Simulation summary

YCuAl2 (C2/m)
functional: AM05
density of states within about 0.4 eV of the Fermi energy: 0.533 states/eV per atom

SrMg4La5 (P4/mmm)
functional: r²SCAN+SOC
density of states within about 0.4 eV of the Fermi energy: 1.112 states/eV per atom

1T-NbS2 (P-3m1), Mg substituting for Nb, 11.1% Mg
functional: rVV10
density of states within about 0.4 eV of the Fermi energy: 0.466 states/eV per atom

CsCl-type CoSi (Pm-3m), Zn substituting for Co, 1 in 16
functional: r²SCAN+rVV10
density of states within about 0.4 eV of the Fermi energy: 0.538 states/eV per atom
spin polarisation near the Fermi level: -58.88 %
cell spin magnetic moment: 12.16 Bohr magnetons
maximum site-projected spin moment: 0.925 Bohr magnetons

TiCu7Au2 (C2/m)
functional: r²SCAN
density of states within about 0.4 eV of the Fermi energy: 0.432 states/eV per atom

TaNb3N5 (Cm)
functional: MS1
density of states within about 0.4 eV of the Fermi energy: 0.210 states/eV per atom

Ti7CuAl6 (P2/m), substitutional Zr on the Ti site (site 2 of 4), 1/14 substitution
functional: LDA
density of states within about 0.4 eV of the Fermi energy: 0.920 states/eV per atom

LaY2Ir7Cu2 (C2/m), substitutional Lu on the Y site, 1/6 substitution
functional: HSE06
density of states within about 0.4 eV of the Fermi energy: 0.516 states/eV per atom

LaCuGa (P31m), Mg substituting for Cu (next to 3 Ga and 6 La), 1 in 18
functional: r²SCAN+SOC
density of states within about 0.4 eV of the Fermi energy: 0.551 states/eV per atom

Co4NiVS8 (R3m), neutral vanadium on the Co site (4-fold site), 28-atom supercell
functional: r²SCAN
density of states within about 0.4 eV of the Fermi energy: 0.310 states/eV per atom
spin polarisation near the Fermi level: 37.16 %
cell spin magnetic moment: 5.837 Bohr magnetons
maximum site-projected spin moment: 2.080 Bohr magnetons

Hf5Te4 (I4/m), Pt substituting for Hf (12-fold site), 10% Pt
functional: HSEsol
density of states within about 0.4 eV of the Fermi energy: 0.430 states/eV per atom

Ta3Nb5P8 (Cm)
functional: rMS-RPBEl
density of states within about 0.4 eV of the Fermi energy: 0.206 states/eV per atom